Computed values

crystal & symmetry & system & functional & remark & result \\
\hline
gas-phase dissociative ionization e⁻ + nPrCHO → CH2CH2CHO + CH3⁺ + 2 e⁻ & - & parent molecule: butanal & PBE0-D3(BJ)//ωB97X-D3(BJ) & - & thermochemical threshold energy at 0 K 13.66 eV \\
a-InGaZnO$_{4}$ model prepared by cooling at 3 K/ps & - & O atom (neighbours Ga at 1.89 Å (which has 3 O), In at 2.15 Å (6 O), Zn at 2.16 Å (5 O), In at 2.30 Å (6 O); 3.28 Å from the defect) at an O vacancy (charge +1; the missing O was bonded to 1 Ga and 2 Zn; nearest metals Ga at 1.8 Å, Zn at 2.1 Å, Zn at 2.1 Å, Zn at 3.2 Å and Zn at 3.5 Å) & r²SCAN & not checked against measurements; a learned potential made the glass; this form is never the stable one in HSE06 & isotropic ¹⁷O hyperfine coupling -32.8 MHz; principal ¹⁷O hyperfine value (smallest in size) -23.3 MHz; principal ¹⁷O hyperfine value (middle in size) -23.5 MHz; principal ¹⁷O hyperfine value (largest in size) -51.6 MHz \\
wurtzite-type AlN with lithium substituted on 8.33% and titanium on 16.7% of the cation sites & - & stress-free, one quasi-random Al36Ti8Li4N48 cell & HSE06 & - & static permittivity perpendicular to c (at fixed strain) 9.31; static permittivity along c (at fixed strain) 11.48 \\
clean TiN (100) facet & - & reaction Ru(EtCp)2 → C14H17Ru* + H* (by C-H scission, on the surface's metal atoms; Ru(EtCp)2 = bis(ethylcyclopentadienyl)ruthenium) at a full inhibitor layer of butyltrihydroxysilane (bound by Si(nBu)(OH)3 → SiC4H11O3* + ½ H2; 5.6 per nm²), 1.78 nm² cell, gas at 10 Pa & transition-state theory on rev-vdW-DF2//r2SCAN+rVV10 & not checked against measurements; a surface atom is drawn up, over an unknown barrier; from a constrained structure, not a true saddle; its electronic state is in doubt; the final products' energy is unknown; with estimated vibrations & log10 of the net rate per site in s⁻¹, ignoring competing reactions (150 °C) -101.7; log10 of the net rate per site in s⁻¹, ignoring competing reactions (250 °C) -82.5; log10 of the net rate per site in s⁻¹, ignoring competing reactions (350 °C) -69.3 \\
a-InGaZnO (In:Ga:Zn = 2:3:1) & - & In atom (neighbours O at 2.11, 2.11, 2.14, 2.17 and 2.19 Å; nearest metal Zn at 2.88 Å; 4.65 Å from the defect) at an O vacancy (charge +1; the missing O was bonded to 2 In and 1 Ga; nearest metals In at 2.3 Å, In at 2.4 Å, Ga at 2.9 Å, In at 3.0 Å and Zn at 3.4 Å) & HSE06 on r2SCAN geometries & a learned potential made the glass; it may ionize in a larger cell; this form is never the stable one in HSE06 & net s spin on the atom (in its PAW sphere) 0.009 electrons; net p spin on the atom (in its PAW sphere) 0.000 electrons; net d spin on the atom (in its PAW sphere) 0.000 electrons \\
amorphous In2O3 & - & reaction In-O + H2O → In-OH + H-O of one molecule with one In-O bond, at one 2.07 Å bond picked for a low transition state and for a low product, with the attacked In bonded to 5 O, and the leaving O to 3 In at angles of 90° and 143° to the bond & PBE0-D3(BJ) on r2SCAN+rVV10 geometries & not checked against measurements; a learned potential made the glass; other bonds change too; the search is unsure in glasses with a metal & energy of the molecule beside the bond before it reacts (relative to the free gas and the empty glass) 0.20 eV \\
freestanding polar orthorhombic (Pmn2_1) HfO$_{2}$ (010) slab with 6 cation layers & - & indexed on a 3.4 × 5.1 × 3.8 Å cell, bare & HSE06 on r2SCAN+rVV10 geometries & this method missed its lab check; the k-mesh can miss a band edge & ionisation energy (from the bulk band edge, mean of both faces) 9.25 eV \\
N at a subsurface interstitial site of Ta(110) & - & 1.6 N atoms/nm², most stable site up to 2.15 Å deep & BEEF-vdW on rescaled rev-vdW-DF2 geometries & the same calculation in rev-vdW-DF2 missed its lab check on pure metals & absorption energy (N taken from gaseous NH3 minus 3/2 H2, negative if exothermic) -1.21 eV; energy relative to N on the surface 0.73 eV \\
amorphous Al2O3 on amorphous InGaZnO4 & - & Zn atom (bonded to 5 O at 1.97 to 2.28 Å; 6.8 Å into the amorphous InGaZnO4 from the interface) in a stack & PBEsol ΔSCF on HSE06 geometries & atoms' shifts narrowly missed their lab check; one small model of the interface & core-level Zn 2p binding-energy shift (relative to the mean line inside the amorphous InGaZnO4) -0.39 eV; initial-state part of the Zn 2p shift (relative to the mean line inside the amorphous InGaZnO4) -0.41 eV; final-state (screening) part of the Zn 2p shift (relative to the mean line inside the amorphous InGaZnO4) 0.02 eV \\
reaction Mo(CH2CHCH2)Cp(CO)2* → Mo(cyclo[CCHCHCHCH])(CH2CHCH2)(CO)2* + H* on Mo(110) precovered with 1.7 (Cp) per nm² & - & 1.75 nm² cell & harmonic transition-state theory on RPBE//rev-vdW-DF2 & may be too fast, as any rise to the separated fragments isn't counted & log10 of the reaction probability per collision from the gas (300 °C, if the layer doesn't block it) -5.8 \\
a-InGaZnO (In:Ga:Zn = 2:1:2) & - & O atom (bonded to 2 In and 1 Zn; 3.44 Å from the defect) at an O vacancy (charge +2; the missing O was bonded to 1 In and 3 Zn; nearest metals Zn at 1.8 Å, Zn at 2.7 Å, In at 3.1 Å, Zn at 3.5 Å and Ga at 3.6 Å) & LAK on r2SCAN geometries & such values missed their lab check; a learned potential made the glass; includes a lasting rearrangement of the glass; the sign means little, as η is near 1 & quadrupole coupling C_Q of ¹⁷O -2.33 MHz \\
SiBrCl$_{2}$ adsorbed on the (110) facet of Mo$_{5}$Si$_{3}$ with Si as the terminating layer & - & - & rev-vdW-DF2 & - & net Bader charge on the adsorbate -0.41 e; work function change on adsorption (one adsorbate per 1.01 nm²) 0.36 eV; highest harmonic wavenumber of the adsorbate 482 cm-1 \\
regular-density glassy SiO$_{2}$ (structure created by bond switching) & - & reaction Si-O + NH3 → Si-NH2 + H-O of one molecule with one Si-O bond, at one 1.63 Å bond picked for a low transition state, with the attacked Si bonded to 4 O, and the leaving O to 2 Si at an angle of 131° to the bond & rev-vdW-DF2 on r2SCAN+rVV10 geometries & not checked against measurements; the glass is a bond-switching model & energy of the molecule beside the bond before it reacts (relative to the free gas and the empty glass) -0.53 eV \\
a regular Hf-O bond near the interface of amorphous HfO2 on amorphous InGaZn4O7 & - & 1.7 Å into the amorphous HfO2 from interface 2, total charge 0, reaction: Hf-O + H2 → Hf-H + H-O & HSE06 & one path at one site in one model; not checked against measurements & energy of the initial state relative to the neutral site alone and H2 in the gas 2.05 eV; energy of the transition state relative to the neutral site alone and H2 in the gas 2.40 eV; energy of the final state relative to the neutral site alone and H2 in the gas 1.77 eV \\
Si2 Ta1 & No. 180 & interstitial zinc atom (Zn$_\text{i}$) & RPBE on r2SCAN geometries & not checked against measurements & solution energy (against bulk Zn) 4.00 eV \\
WSi2 & I4/mmm & free-standing 0.68 nm thick (110) film, 3 atomic layers, with 5.6 H atoms/nm² adsorbed in an ordered layer on the top face, 300 K, current along [1-10] & PBEsol on rescaled r2SCAN geometries & not checked against measurements & ballistic conductance per width (Fermi level shifted by -0.2 eV) 5.97 G₀/nm; ballistic conductance per width (Fermi level shifted by -0.1 eV) 5.25 G₀/nm; ballistic conductance per width (Fermi level shifted by +0.1 eV) 3.90 G₀/nm; ballistic conductance per width (Fermi level shifted by +0.2 eV) 4.16 G₀/nm \\